Computed values

* YAlO3 (yttrium monoaluminate) (Cm): MACE-MPA-0 (machine-learned potential) lowest zone-center optical phonon frequency (negative if imaginary) 77.99 1/cm